Calculated properties

LAK on r2SCAN geometries gives an O atom (bonded to 1 In, 1 Ga and 1 Zn; 3.90 Å from the defect) at an O vacancy (charge +2; the missing O was bonded to 3 In; nearest metals In at 2.1 Å, In at 2.4 Å, In at 2.5 Å, Ga at 3.1 Å and Zn at 3.5 Å) in amorphous In-Ga-Zn-O (In:Ga:Zn = 5:1:3) (remark: such values missed their lab check; a learned potential made the glass) a quadrupole coupling C_Q of ¹⁷O of 5.38 MHz.

DFT (PBEsol) predicts that the (112) facet of Cu (copper) (#225) (stepped surface with (111) terraces, unreconstructed) (remark: not checked against measurements) has a surface energy of 1.8 J/m2. As measured, Cu (Fm-3m) has a mean surface energy of 1.78 J/m².

HSE06 on r2SCAN geometries predicts that an O atom (bonded to 1 In, 2 Ga and 1 Zn at 1.83 to 2.26 Å) in a-InGaZnO₄ (defect-free, melt-quenched sample 7) (remark: such values missed their lab check; a learned potential made the glass) has a quadrupole coupling C_Q of ¹⁷O of -2.51 MHz.

r2SCAN meta-GGA gives a Zn atom (bonded to 3 O and 1 H; to 4 O without the defect; 1.82 Å from the defect) at an O vacancy holding one H (charge -1; as H on metal; the missing O was bonded to 1 In, 1 Ga and 2 Zn; nearest metals Zn at 2.0 Å, Ga at 2.0 Å, In at 2.1 Å, Zn at 2.3 Å and Zn at 3.4 Å) in amorphous In-Ga-Zn-O (In:Ga:Zn = 1:1:2) (remark: not checked against measurements; a learned potential made the glass; it may ionize in a larger cell; metals trap two of the electrons, and in HSE06 such forms are almost never as stable as charge +1; without the cell's charged background, about 0.2 eV higher per unit of positive charge; with the core hole its sign may differ) an initial-state Zn 1s binding-energy shift (relative to its element's mean in the defect-free film) of 0.51 eV and an initial-state Zn 1s binding-energy shift (relative to the same atom without the defect) of 0.52 eV.

PBE0-D3(BJ)//ωB97X-D3(BJ) predicts that the gas-phase dissociative electron attachment e⁻ + RhCp(PH3) → Rh(PH3)⁻ + Cp (remark: not checked against measurements; a ground state's spin is unsure) has a thermochemical threshold energy at 0 K of 2.51 eV.

r2SCAN+rVV10 gives the reaction [C6H5N]H* + MoO2Cl2 → [C6H5N]MoO2Cl* + HCl at a full inhibitor layer of aniline (bound by aniline → C6H6N* + H*; 1.4 per nm²), less one molecule per cell, on dried amorphous SiO₂ surface exposing strained Si sites (free OH density 1.4 nm⁻²) (simulation cell cross-section 1.45 nm²) (remark: not checked against measurements; one patch of a glass that a learned potential made; the slab has a lower form) a transition-state energy (relative to the separated reactants) of 0.51 eV, an activation barrier (from the adsorbed state) of 1.37 eV, a reaction energy (from the separated reactants to the adsorbed products) of -0.07 eV and a reaction energy (from the separated reactants to the separated products) of 0.39 eV.

r2SCAN+rVV10 predicts that MoOF4 adsorbed on a full inhibitor layer of aniline (bound by aniline → C6H6N* + ½ H2; 2.6 per nm²), less one molecule per cell, on bare Mo(110) (1.54 nm² cell) has a shortest distance from the molecule's O to the surface's Mo of 2.08 Å, a shortest distance from the molecule's Mo to the surface's Mo of 2.58 Å, a height of the precursor's Mo above the undisturbed layer's top heavy atom of -0.1 Å and a net Bader charge of the adsorbed molecule of -2.15 e.

LAK on r2SCAN geometries gives an O atom (bonded to 4 In; 3.66 Å from the defect) at an O vacancy (charge 0; the missing O was bonded to 2 In, 1 Ga and 1 Zn; nearest metals Zn at 1.5 Å, In at 1.9 Å, Ga at 2.5 Å, In at 2.6 Å and Zn at 3.1 Å) in amorphous In-Ga-Zn oxide (In:Ga:Zn = 2:1:2) (remark: such values missed their lab check; a learned potential made the glass) a quadrupole coupling C_Q of ¹⁷O of 1.65 MHz.

scalar-relativistic ωB97M-V gives an isolated pair of neutral V and As atoms (lowest electronic state found, relative to the separate atoms) (remark: not checked against measurements) an interaction energy (1.2 Å apart) of 42.52 eV, an interaction energy (1.3 Å apart) of 26.71 eV, an interaction energy (1.4 Å apart) of 16.67 eV, an interaction energy (1.5 Å apart) of 10.11 eV, an interaction energy (1.6 Å apart) of 5.459 eV and an interaction energy (1.8 Å apart) of 0.420 eV.

ωB97M-V/SMD//B3LYP-D4 predicts that aqueous SiF2-O in the ring SiF2O(SiH2O)4 (before the bond indicated by the dash is attacked) has a Si-O Wiberg bond order (bond to the leaving group) of 0.77, an intrinsic atomic orbital charge on the central Si of 2.08 e, an intrinsic atomic orbital charge on the leaving O of -1.02 e, a HOMO energy of -10.875 eV and a LUMO energy (may be a diffuse state) of 0.789 eV.

r2SCAN meta-GGA gives an O atom (bonded to 1 Ga and 2 Zn; 3.55 Å from the defect) at interstitial H (charge -1; as a hydroxyl; nearest metals Ga at 2.4 Å, Ga at 2.5 Å, Ga at 2.5 Å, Ga at 2.7 Å and In at 3.3 Å) in amorphous In-Ga-Zn-O (In:Ga:Zn = 1:3:2) (remark: not checked against measurements; a learned potential made the glass; it may ionize in a larger cell; metals trap two of the electrons, and in HSE06 such forms are almost never as stable as charge +1; without the cell's charged background, about 0.2 eV higher per unit of positive charge; with the core hole its sign may differ) an initial-state O 1s binding-energy shift (relative to its element's mean in the defect-free film) of 0.11 eV and an initial-state O 1s binding-energy shift (relative to the same atom without the defect) of 0.53 eV.

HSE06 on r2SCAN+rVV10 geometries gives a free-standing (100) film of 4 cation layers cut from body-centred tetragonal (P42/mnm) ZnO (indexing cell: 5.5 × 5.5 × 3.3 Å, adsorbates: none) (remark: not checked against measurements; the k-mesh can miss a band edge) an electron affinity (from the bulk band edge, mean of both faces) of 4.34 eV.